First-principles data

Formula; System; Functional; Remark; Isotropic ¹¹⁹Sn hyperfine coupling constant A_iso [MHz]; Anisotropic ¹¹⁹Sn hyperfine coupling constant b (A∥ = a + 2b) [MHz]
wurtzite gallium(III) nitride; defect pair of a Sn atom occupying a Ga lattice site and interstitial F, charge +1, spin 1/2, about C1 symmetry, nucleus: Sn with 4 N at 2.05 to 2.07 Å and 1 F at 2.23 Å, part of the defect, 4.08 Å from the atom with the most spin; DD-PBE0 on HSE06 geometries; the isotropic part lacks core polarization; 13.5; -1.12